{"formula": "non-crystalline Si3N4 with 4.3 surface NH2 and 4.3 surface NH per square nanometer", "case": "reaction N-H* + MoO2Br2 → N-MoO2Br* + HBr at a full inhibitor layer of acetylacetone (enol) (bound by Hacac + NH2* → C5H7O2* + NH3; 3.4 per nm²), 1.16 nm² supercell, gas pressure 10 Pa", "xc": "transition-state theory on r2SCAN+rVV10", "remark": "not checked against measurements; its edge-sharing tetrahedra may be unusually reactive; one patch of a glass that a learned potential made; other bonds change too; the separated products may be too high; the slab has a lower form; with estimated vibrations", "E_A (Arrhenius) for volatile product desorption at 400 °C [eV]": 0.61, "log10 of the prefactor of desorption of the gaseous product in s⁻¹ at 400 °C": 15.5, "400 °C desorption rate constant of the gaseous product, as log10(k/s⁻¹)": 10.9}
{"formula": "Mo(110) (clean surface)", "case": "reaction CHO2* → H* + CO2 at a full inhibitor layer of HCOOH (bound by HCOOH → CHO2* + ½ H2; 7.2 per nm²), 1.54 nm² supercell", "xc": "transition-state theory on rev-vdW-DF2//r2SCAN+rVV10", "remark": "r2SCAN+rVV10 missed its lab check on layers' densities and losses", "E_A (Arrhenius) for volatile product desorption at 250 °C [eV]": 1.02, "250 °C desorption rate constant of the gaseous product, as log10(k/s⁻¹)": 7.2}
{"formula": "amorphous HfO2 with 6.7 OH per nm²", "case": "reaction [C4H10O3P]H* + Ru(EtCp)2 → [C4H10O3P]Ru(EtCp)* + EtCpH (Ru(EtCp)2 = bis(ethylcyclopentadienyl)ruthenium) at a full inhibitor layer of butylphosphonic acid (bound by BuPO3H2 + OH* → PC4H10O3* + H2O; 3.3 per nm²), 1.19 nm² cell, gas at 10 Pa", "xc": "transition-state theory on optB88-vdW//r2SCAN+rVV10", "remark": "not checked against measurements; one patch of a glass that a learned potential made; with estimated vibrations", "E_A (Arrhenius) for volatile product desorption at 250 °C [eV]": 0.82, "250 °C desorption rate constant of the gaseous product, as log10(k/s⁻¹)": 10.8}
{"formula": "amorphous SiO2 with 4.1 OH per nm²", "case": "reaction OH* + Hacac → acac* + H2O (Hacac = acetylacetone (enol)), 1.45 nm² cell, gas at 10 Pa", "xc": "transition-state theory on r2SCAN+rVV10", "remark": "not checked against measurements; one patch of a glass that a learned potential made; the slab has a lower form", "E_A (Arrhenius) for volatile product desorption at 250 °C [eV]": 0.41, "log10 of the prefactor of desorption of the gaseous product in s⁻¹ at 250 °C": 16.0, "250 °C desorption rate constant of the gaseous product, as log10(k/s⁻¹)": 12.1}
{"formula": "a-Al2O3 with a surface OH coverage of 7.2 per nm²", "case": "reaction C2H5S* + H2 → EtSH + H* at a full inhibitor layer of ethanethiol (bound by EtSH + OH* → C2H5S* + H2O; 4.5 per nm²), 1.11 nm² supercell, gas pressure 10 Pa", "xc": "transition-state theory on rev-vdW-DF2//r2SCAN+rVV10", "remark": "r2SCAN+rVV10 missed its lab check on layers' densities and losses; one patch of a glass that a learned potential made; the slab has a lower form", "E_A (Arrhenius) for volatile product desorption at 250 °C [eV]": 0.56, "250 °C desorption rate constant of the gaseous product, as log10(k/s⁻¹)": 11.2}
{"formula": "amorphous Ta2O5 with 4.7 OH per nm²", "case": "reaction O-H* + MoF6 → O-MoF5* + HF, 1.27 nm² cell, gas at 10 Pa", "xc": "transition-state theory on rev-vdW-DF2//r2SCAN+rVV10", "remark": "not checked against measurements; one patch of a glass that a learned potential made; other bonds change too; the slab has a lower form", "E_A (Arrhenius) for volatile product desorption at 250 °C [eV]": 0.37, "250 °C desorption rate constant of the gaseous product, as log10(k/s⁻¹)": 12.0}
{"formula": "a-TiO2 with a surface OH coverage of 4.1 per nm²", "case": "reaction [C2H5O]* + MoO2Cl2 → Cl* + [C2H5O]MoO2Cl at a full inhibitor layer of ethanol (bound by EtOH + OH* → C2H5O* + H2O; 4.1 per nm²), less one molecule per cell,, 1.46 nm² supercell, gas pressure 10 Pa", "xc": "transition-state theory on rev-vdW-DF2//r2SCAN+rVV10", "remark": "not checked against measurements; in the adsorbed product the ligand only bridges to the surface; one patch of a glass that a learned potential made; with estimated vibrations", "E_A (Arrhenius) for volatile product desorption at 400 °C [eV]": 1.15, "400 °C desorption rate constant of the gaseous product, as log10(k/s⁻¹)": 10.5}
{"formula": "native oxide of molybdenum, modeled as amorphous MoO3 with 4.1 OH per nm²", "case": "reaction Ru(tmm)(CO)3 → Ru(tmm)(CO)2* + CO (Ru(tmm)(CO)3 = tricarbonyl(trimethylenemethane)ruthenium) at a full inhibitor layer of acetic acid (bound by AcOH + OH* → C2H3O2* + H2O; 4.1 per nm²), 1.46 nm² supercell, gas pressure 10 Pa", "xc": "transition-state theory on r2SCAN+rVV10", "remark": "not checked against measurements; a structure isn't fully relaxed; one patch of a glass that a learned potential made; the reference layer relaxed to a lower form; with estimated vibrations", "E_A (Arrhenius) for volatile product desorption at 250 °C [eV]": 0.17, "log10 of the prefactor of desorption of the gaseous product in s⁻¹ at 250 °C": 13.9, "250 °C desorption rate constant of the gaseous product, as log10(k/s⁻¹)": 12.3}
{"formula": "hydroxylated monoclinic ZrO2(-111) with 4.5 bridging OH nm⁻²", "case": "reaction O-H* + RuCpEt(CO)2 → O-RuEt(CO)2* + CpH (RuCpEt(CO)2 = dicarbonyl(cyclopentadienyl)(ethyl)ruthenium), 1.33 nm² supercell, gas pressure 10 Pa", "xc": "transition-state theory on HSE06-D3(BJ)//r2SCAN+rVV10", "remark": "not checked against measurements", "E_A (Arrhenius) for volatile product desorption at 250 °C [eV]": 0.90, "250 °C desorption rate constant of the gaseous product, as log10(k/s⁻¹)": 8.9}